At the PBEsol level, the (100) surface of FeRhPd (P4/nmm) (4.0 Å film) shows a mean nearest-neighbor separation of 2.462 Å, a film thickness measured between the outermost atomic centers of 2.706 Å and a smallest interatomic separation of 2.266 Å.
According to r²SCAN+rVV10, CoInSn (P4/mbm) has a V/N of 18 A^3/atom.
According to PBEsol, orthorhombic KCaClBr$_2$ (#63) has a S-wave velocity of the polycrystalline material of 1.895 km s⁻¹ and a θ$_D$ from elastic constants of 203.0 K.
According to r2SCAN, the (10$\bar{1}$0) surface plane of hexagonal TiNb$_2$C (#194) (d$_{slab}$ = 13.3 Å) has a surface formation energy of 2.6 J m-2.
According to r2SCAN, a (100) film of BaZrN2 (about 10 Å thick, with Pb for the outermost Ba) has an ionization energy of 4.1 eV.
At the rSCAN level, Y2Ir6Al3B (P-6m2) (remark: doubtful: it includes the strain energy of another functional's geometry) shows an E$_f$ of -0.8 eV/atom.
According to PBEsol, a Mo-for-Hf substitution (Mo$_{\mathrm{Hf}}$) in tetragonal ordered Hf$_{0.2}$Zr$_{0.8}$Zn (#123) (1 out of 4) has an electronic density of states near the Fermi level (within about 0.4 eV) of 0.576 states/eV per atom.
At the r2SCAN level, an In-for-Si substitution (In$_{\mathrm{Si}}$) (13-fold site) in hexagonal Zr$_5$Si$_4$ (#193) (1 out of 16) shows a unit-cell parameter a of 8.256 Å, a cell parameter along the c axis of 5.676 Å, an average distance from the dopant site to its 13 nearest neighbors of 3.120 Å and an atomic volume change ΔΩ/Ω$_0$ of 1.410 %.
According to HSE06, the (101) surface plane of tetragonal V$_5$Cr$_4$Ni (#123) (d$_{slab}$ = 8.5 Å) has a work function Φ of 3.6 eV.
According to PBEsol+DMFT, a Sb-for-Si substitution (Sb$_{\mathrm{Si}}$) in trigonal Fe$_2$Si (#164) (x_Sb = 25%) has a maximum long-time d-shell magnetic moment in the paramagnetic phase of 2.332 μ_B and a highest instantaneous on-site magnetic moment of the d electrons of 2.592 μ_B.
At the r²SCAN+SOC level, Si substituting for Te in Bi2O2Te (I4/mmm) (1 in 5) (remark: doubtful: it includes the strain energy of another functional's geometry) shows a substitutional energy of 2.1 eV.
According to r²SCAN+SOC, the (110) surface plane of tetragonal ScHfP$_2$ (#141) (d$_{slab}$ = 3.7 Å) has a computed bandgap of 0.0 eV.